DFT results

* trigonal AlBNP (space group P3m1, No. 156): DFT (PBE) lowest optical phonon frequency at Γ (imaginary shown as negative) 184.0 cm-1, one-third of the trace of the high-frequency dielectric tensor 7.363, orientationally averaged refractive index in the long-wavelength limit 2.713
* CsCl-type AlFe, biaxially strained by +2.4% in the (001) plane, cell otherwise fixed: MEAM (force field) lowest optical phonon frequency at Γ (imaginary shown as negative) 231.4 cm-1
* cubic GaAgK2F6 (space group Fm-3m, No. 225): PET-OMat-S+D3(BJ) (machine-learned potential) lowest optical phonon frequency at Γ (imaginary shown as negative) -85.06 cm-1
* tetragonal HgCd4Se5 (space group I-4m2, No. 119): PET-MAD-S 1.6 (machine-learned potential) lowest optical phonon frequency at Γ (imaginary shown as negative) 22.19 cm-1
* zinc-blende ZnS (space group F-43m), +2.25% shear strain between [001] and [110]: DFT (PBEsol) lowest optical phonon frequency at Γ (imaginary shown as negative) 277.7 cm-1, one-third of the trace of the high-frequency dielectric tensor 6.068, orientationally averaged refractive index in the long-wavelength limit 2.463 [experimental value: unstrained ZnS (sphalerite, F-43m): refractive index = 2.35 (at 589 nm); unstrained ZnS (zinc blende, F-43m): electronic permittivity = 5.1]
* tetragonal Hg2TeS (space group P-4m2, No. 115): DFT (PBEsol) lowest optical phonon frequency at Γ (imaginary shown as negative) 19.61 cm-1
* CuZn2O3 (space group P3m1): MACE-MPA-0 (machine-learned potential) lowest optical phonon frequency at Γ (imaginary shown as negative) 59.67 cm-1
* cubic Co3Pd (space group Pm-3m, No. 221): PET-OMat-S (machine-learned potential) lowest optical phonon frequency at Γ (imaginary shown as negative) 109.4 cm-1
* cubic Al2Cu (space group Fm-3m, No. 225), keeping the PtAl2 lattice: DFT (PBEsol) lowest optical phonon frequency at Γ (imaginary shown as negative) 226.3 cm-1
* SnSi3Ge4 (space group Pmm2): PET-OMat-S (machine-learned potential) lowest optical phonon frequency at Γ (imaginary shown as negative) 58.41 cm-1
* GaN, biaxially strained by +3% in the (11-20) plane, cell otherwise fixed: PBE+D3 lowest optical phonon frequency at Γ (imaginary shown as negative) 130.2 cm-1
* monoclinic Ge3Si5 (space group Cm, No. 8), uniaxial strain ε = -1.5% along [100]: Tersoff (force field) lowest optical phonon frequency at Γ (imaginary shown as negative) 135.4 cm-1